Calculated properties

crystal & symmetry & method & bipolar splitting [eV] \\
\hline
Mn7F18 & R-3 & r2SCAN+U+rVV10 & 0.00 \\
CoFe3Al2O8 & Imm2 & r2SCAN+U & 1.3 \\
LiMnMoF6 & P-31c & DFT-r2SCAN & 0.31 \\
Co3OF5 & Cm & DFT-r2SCAN & 0.85 \\
NaLiMn3S4 & P-42m & DFT-r2SCAN & 0.00 \\